DFT results

We ran GGA-PBEsol on O₄PdTc [P2₁/c] ((001)-plane biaxial strain: +3%) and found that its average volume per atom is 11 Å3/atom.
We ran r²SCAN+SOC on double perovskite Ba₂MgO₆U and found that its average volume per atom is 15 Å3/atom.
We ran GGA-PBEsol on Cs₃O₄RbRh [Cm] and found that its average volume per atom is 23 Å3/atom.
When CdCuGaPt [F4̄3m] is calculated with r²SCAN, the average volume per atom is 15 Å3/atom.
When Hg4SeS3 [Cmmm] is calculated with SevenNet-0 (machine-learned potential), the average volume per atom is 23 Å3/atom.
When CoAg3Au2Sn8 [Pm] is calculated with GGA-PBEsol, the average volume per atom is 22 Å3/atom.
When γ-InSe [R3m] (-2% uniaxial strain along [1-100]) is calculated with PET-OMAD-S+D3(BJ) (machine-learned potential), the average volume per atom is 27 Å3/atom.
When Ta2CrOs [P4/mmm] is calculated with vdW-DF, the average volume per atom is 16 Å3/atom.